KHS (No. 11), (010) face, 7.3-Å-thick slab by DFT (PBE) -> CBM depth below vacuum 1.7 eV
Ti (No. 225), (110) face, 5.7-Å-thick slab by r2SCAN meta-GGA -> electron work function 3.3 eV [expt.: Ti (P63/mmc): work function 4.3 eV (typical literature value)]